Calculated properties

When Fe grain-boundary diffusion in fcc Cu along the Σ5 (210)[001] symmetric tilt boundary is calculated with RPBE (remark: the same calculation in r2SCAN missed its lab check; may depend on the cell's width), the activation energy including any defect formation (along [001]) is 0.70 eV, the activation energy including any defect formation (along [1-20]) is 0.72 eV, the activation energy in the easiest direction minus the bulk's is -1.06 eV and the activation energy in the easiest direction minus the bulk's, plus the segregation energy is -1.08 eV.